Crystal & Space group & Functional & Result \\
\hline
Ba$_3$P$_6$O$_6$N$_8$ & P$\bar{3}$ & HSE06 & calculated smallest valence-to-conduction band separation at the same k-point 6.13 eV; calculated band gap with SOC 6.02 eV \\
Zr$_9$Ni$_{11}$ & I4/m & r²SCAN & occupation n_4d per Zr atom 3.2; DOS-weighted average of E − E$_F$ over occupied Zr 4d states -2.54 eV; occupation n_3d per Ni atom 8.8; DOS-weighted average of E − E$_F$ over occupied Ni 3d states -2.26 eV \\
NaPb$_2$NpO$_6$ & P2$_1$/c & r²SCAN & minimum neptunium–oxygen bond distance d$_{min}$ 1.91 angstrom; minimum lead–oxygen bond distance d$_{min}$ 2.34 angstrom; minimum sodium–oxygen bond distance d$_{min}$ 2.39 angstrom \\
Hf$_2$Hg & I4/mmm & r²SCAN & orbital-resolved DOS at E$_F$ for Hf 5d (eV⁻¹ per Hf atom) 0.74; orbital-resolved DOS at E$_F$ for Hg 5d (eV⁻¹ per Hg atom) 0.037 \\
CsGdZnTe$_3$ & Cmcm & r2SCAN+rVV10 & bulk elastic modulus 22 GPa \\
Bi2MgFeO6 & R3 & HSE06 & max abs(m) in Fe atomic spheres 3.97 μB; max abs(m) in O atomic spheres 0.26 μB; max abs(m) in Bi atomic spheres 0.10 μB \\
CaMg$_2$TeO$_6$ & R3 & r²SCAN & electronic band gap at the r2SCAN level without SOC 3.86 eV \\
Hf$_3$Cr$_2$Ga$_6$ & Pmmn & r²SCAN & stiffness matrix element C$_{44}$ 58.4 GPa; stiffness matrix element C$_{55}$ 76.2 GPa; stiffness matrix element C$_{66}$ 77.9 GPa \\